Computed values

| crystal | symmetry | case | functional | result |
|---|---|---|---|---|
| rhombohedral Sr6YAlB6O18 | R-3 | at 300 K | r2SCAN | third-order anharmonic force in classically sampled thermal configurations as a percent of the harmonic force 13; % of heat-carrying phonon scattering from 4ph processes 7; coherence contribution to lattice thermal conductivity in percent 16 |
| orthorhombic TiLa2S5 | Pnma | at 300 K | r2SCAN | third-order anharmonic force in classically sampled thermal configurations as a percent of the harmonic force 15; % of heat-carrying phonon scattering from 4ph processes 4; coherence contribution to lattice thermal conductivity in percent 13 |
| NbO2 | C2/m | at 600 K | r2SCAN | third-order anharmonic force in classically sampled thermal configurations as a percent of the harmonic force 22; % of heat-carrying phonon scattering from 4ph processes 9; coherence contribution to lattice thermal conductivity in percent 8 |
| rhombohedral DyTlTe2 | R-3m | at 300 K | r2SCAN+rVV10 | third-order anharmonic force in classically sampled thermal configurations as a percent of the harmonic force 22; % of heat-carrying phonon scattering from 4ph processes 17; coherence contribution to lattice thermal conductivity in percent 6 |
| monoclinic MoEuO4F | P2_1/c | at 600 K | r2SCAN | third-order anharmonic force in classically sampled thermal configurations as a percent of the harmonic force 21; % of heat-carrying phonon scattering from 4ph processes 30; coherence contribution to lattice thermal conductivity in percent 35 |
| ZnCr2Te4 | Fd-3m | at 300 K | r2SCAN+rVV10 | third-order anharmonic force in classically sampled thermal configurations as a percent of the harmonic force 18; % of heat-carrying phonon scattering from 4ph processes 6; coherence contribution to lattice thermal conductivity in percent 2 |
| CuAl2O4 | Cm | at 600 K | r2SCAN | third-order anharmonic force in classically sampled thermal configurations as a percent of the harmonic force 20; % of heat-carrying phonon scattering from 4ph processes 12 |
| tetragonal Sn2Ni2BaO7 | I4/mmm | at 300 K | r2SCAN+U | third-order anharmonic force in classically sampled thermal configurations as a percent of the harmonic force 14; % of heat-carrying phonon scattering from 4ph processes 10; coherence contribution to lattice thermal conductivity in percent 7 |
| tetragonal Sn2Rh | I4/mcm | at 300 K | r2SCAN | third-order anharmonic force in classically sampled thermal configurations as a percent of the harmonic force 20; % of heat-carrying phonon scattering from 4ph processes 11; coherence contribution to lattice thermal conductivity in percent 7 |
| monoclinic HfTeO5 | C2/c | at 600 K | r2SCAN | third-order anharmonic force in classically sampled thermal configurations as a percent of the harmonic force 18; % of heat-carrying phonon scattering from 4ph processes 12; coherence contribution to lattice thermal conductivity in percent 13 |
| triclinic Sn2CrBaF8 | P-1 | at 300 K | r2SCAN+U+rVV10 | third-order anharmonic force in classically sampled thermal configurations as a percent of the harmonic force 22; % of heat-carrying phonon scattering from 4ph processes 13; coherence contribution to lattice thermal conductivity in percent 33 |
| cubic Cr4FeAgSe8 | F-43m | at 600 K | r2SCAN | third-order anharmonic force in classically sampled thermal configurations as a percent of the harmonic force 26; % of heat-carrying phonon scattering from 4ph processes 13; coherence contribution to lattice thermal conductivity in percent 8 |
| tetragonal TaTiC2 | P4/mmm | at 300 K | r2SCAN | third-order anharmonic force in classically sampled thermal configurations as a percent of the harmonic force 10; % of heat-carrying phonon scattering from 4ph processes 4; coherence contribution to lattice thermal conductivity in percent 0.00 |
| Sn2OF5 | C2/m | at 300 K | r2SCAN | third-order anharmonic force in classically sampled thermal configurations as a percent of the harmonic force 18; % of heat-carrying phonon scattering from 4ph processes 25; coherence contribution to lattice thermal conductivity in percent 30 |
| tetragonal Zn4CsP3 | P4/mmm | at 300 K | r2SCAN | third-order anharmonic force in classically sampled thermal configurations as a percent of the harmonic force 25; % of heat-carrying phonon scattering from 4ph processes 15; coherence contribution to lattice thermal conductivity in percent 7 |
| hexagonal SnCuLa3S7 | P6_3 | at 600 K | r2SCAN | third-order anharmonic force in classically sampled thermal configurations as a percent of the harmonic force 27; % of heat-carrying phonon scattering from 4ph processes 12; coherence contribution to lattice thermal conductivity in percent 21 |